La3Ga5SnO14 in P321, -2% biaxial strain in the (0001) plane
functional: r2SCAN meta-GGA
energy relative to the unstrained cell: 7.952 meV/atom
mean in-plane stress, positive in tension: -4.586 GPa

InB3N3Sb in P3m1
functional: r2SCAN+rVV10
volume: 10 Å³/atom

RbVOCl4 in C2
functional: HSE06+D3(BJ)
computed smallest direct gap: 2.571 eV

BaIn6Si2 in P4/mmm
functional: DFT (PBEsol)
computed band gap: 0.0 eV

CoCu15 in P-6m2
functional: SevenNet-0 (machine-learned potential)
volume: 12 Å³/atom

WRu5Si4 in P4/mmm
functional: SevenNet-0 (machine-learned potential)
energy of formation: -0.5 eV/atom

hexagonal lanthanum(III) oxide, [1-100], [0001] shear strain component = +4.5%
functional: r2SCAN meta-GGA
remark: doubtful
mean electron mass: 1.35 m_e

Au2Ag6Bi in Immm, P = 1.5 GPa
functional: DFT (PBEsol)
volume: 18 Å³/atom